Simulation summary

When neutral interstitial H (H_i) in ordered Sr0.5Ca0.5Cu5 (space group P6/mmm, hexagonal) (36-site supercell) is calculated with DFT (PBE), the density of states within about 0.4 eV of the Fermi energy is 0.387 states/eV per atom.
When hexagonal Ta2N (space group P-31m, trigonal) is calculated with DFT-LDA, the density of states within about 0.4 eV of the Fermi energy is 0.372 states/eV per atom.
We ran AM05 on ZrRe2 (space group P63/mmc) and found that its density of states within about 0.4 eV of the Fermi energy is 0.948 states/eV per atom.
We ran r2SCAN meta-GGA on ZrSc3B2C4 (space group Amm2) and found that its density of states within about 0.4 eV of the Fermi energy is 0.290 states/eV per atom and its formation energy referenced to the I4/mmm phases of Sc2BC2 and Zr2BC2 is -12.82 meV atom⁻¹.
We ran WC on a neutral P vacancy (V_P) (next to 4 Ga) in Ga2InP2Sb (space group P3m1, trigonal) (24-site supercell) (remark: doubtful: the average over energy may be far from the value at the Fermi level itself, and can even change the other way) and found that its density of states within about 0.4 eV of the Fermi energy is 0.202 states/eV per atom.
When TaNbC2 (space group P-6) is calculated with DFT (PBE), the density of states within about 0.4 eV of the Fermi energy is 0.556 states/eV per atom.
We ran r2SCAN meta-GGA on substitutional vanadium on the Ta site in Ta2HfC3 (space group C2/m, monoclinic) (1 out of 10) and found that its density of states within about 0.4 eV of the Fermi energy is 0.286 states/eV per atom.
When Pt3SnS3Se3Te2 (space group Pm, monoclinic) is calculated with DFT (PBEsol), the density of states within about 0.4 eV of the Fermi energy is 0.194 states/eV per atom.
When ZrSc (space group P3m1, trigonal) is calculated with r2SCAN meta-GGA, the density of states within about 0.4 eV of the Fermi energy is 1.279 states/eV per atom.
When Au substituting for Pd in δ-Pd2Al3 (space group P-3m1) (1 in 12) is calculated with MS2, the density of states within about 0.4 eV of the Fermi energy is 0.235 states/eV per atom.
We ran DFT-LDA on neutral interstitial H (H_i) in Si4CGe3 (space group Amm2, orthorhombic) (32-site supercell) (remark: doubtful: the average over energy may be far from the value at the Fermi level itself, and can even change the other way) and found that its density of states within about 0.4 eV of the Fermi energy is 0.141 states/eV per atom.
We ran PBE+D3(BJ) on substitutional Ge on the As site (Ge_As) in TlBPAs (space group R3m, rhombohedral) (dopant: Ge, 25%) and found that its density of states within about 0.4 eV of the Fermi energy is 0.175 states/eV per atom.
We ran DFT (PBEsol) on substitutional Ti on the Nb site (Ti_Nb) in NbTa2N3 (space group P-6, hexagonal) (dopant: Ti, 16.7%) and found that its density of states within about 0.4 eV of the Fermi energy is 0.098 states/eV per atom.
We ran r²SCAN+SOC on substitutional Si on the Ga site (Si_Ga) (4-fold site) in Ga7Pt3 (space group Im-3m, cubic) (1 out of 28) and found that its density of states within about 0.4 eV of the Fermi energy is 0.228 states/eV per atom.
When Al6Ni3CoRu2 (space group Cmmm, orthorhombic) is calculated with DFT (PBE), the density of states within about 0.4 eV of the Fermi energy is 0.425 states/eV per atom.
When a 2D sheet of Sn2TaS3Se3 is calculated with DFT (PBE), the density of states within about 0.4 eV of the Fermi energy is 0.244 states/eV per atom.